Calculated properties

1. PtAl<sub>3</sub> (space group #166): r2SCAN meta-GGA electronic density of states near the Fermi level (within about 0.2 eV) 0.258 states/eV per atom, average Fermi velocity 7.734 10⁵ m/s
2. KCl<sub>2</sub>F (space group #123): HSE06 hybrid DFT calculated lowest direct band-gap energy E<sub>dir</sub> 3.853 eV
3. SiGe (space group Pmma), at 3 GPa: GLLB-SC calculated lowest direct band-gap energy E<sub>dir</sub> 0.802 eV
4. TaHfInC (space group #164): HSE06 hybrid DFT electronic density of states near the Fermi level (within about 0.2 eV) 0.207 states/eV per atom
5. Y<sub>2</sub>In<sub>2</sub>GaN<sub>5</sub> (space group #166), -2.25% biaxial strain in the (10-10) plane: HSE06 hybrid DFT a 3.364 Å, lattice constant c 38.55 Å, D<sub>calc</sub> 7.382 g/cm3, mean nearest-neighbour distance 2.260 Å, shortest N–neighbor distance in the first coordination shell 2.163 Å, longest N bond length in the first coordination shell 2.387 Å
6. Sn<sub>2</sub>AlNbO<sub>6</sub> (space group #25): SCAN+rVV10 calculated lowest direct band-gap energy E<sub>dir</sub> 1.478 eV
7. HgMg<sub>3</sub>Se<sub>3</sub>Te (space group #156): B3LYP+SOC calculated band-gap energy 1.20 eV
8. In<sub>3</sub>GaSbPAs<sub>2</sub> (space group #8): SevenNet-l3i5 (machine-learned potential) longitudinal sound speed in the polycrystalline material 3.824 km/s, transverse elastic wave velocity in the polycrystal 2.041 km/s, Debye temperature (elastic) 221.1 K
9. ordered WSi<sub>0.75</sub>Ge<sub>1.25</sub> (space group #44): PET-OMAD-S (machine-learned potential) transverse elastic wave velocity in the polycrystal 3.613 km/s, Debye temperature (elastic) 488.8 K
10. LaNi<sub>2</sub>Ga (space group #166): DFT (PBEsol) bulk modulus B 93 GPa
11. 9R Cu: r2SCAN meta-GGA room-temperature resistivity 1.9 uOhm cm; vs experiment: Cu (fcc, Fm-3m): resistivity = 1.72 μΩ cm (293 K)
12. MgSnPAs (space group I212121): r2SCAN meta-GGA m<sub>e</sub>* 0.13 m_0
13. Ga<sub>3</sub>SnCN<sub>3</sub> (space group #6): DFT (PBEsol) (remark: doubtful) ε(0) 12.2
14. K<sub>4</sub>PdP<sub>2</sub>S<sub>8</sub> (space group #2): r2SCAN meta-GGA lowest ω<sub>opt</sub>(Γ) (< 0 if imaginary) 41.67 cm-1
15. NbAuAl<sub>2</sub> (space group #123): HSE06 hybrid DFT electronic density of states near the Fermi level (within about 0.2 eV) 0.278 states/eV per atom, average Fermi velocity 6.070 10⁵ m/s, VRH shear modulus G 46.15 GPa, VRH-averaged elastic modulus E 125.4 GPa, elastic constant C<sub>11</sub> 261.2 GPa, elastic constant C<sub>12</sub> 74.46 GPa
16. Cd<sub>4</sub>LaY (space group #216): r2SCAN meta-GGA (remark: without LO-TO splitting) maximum zone-center phonon frequency (no LO-TO splitting) 172 cm-1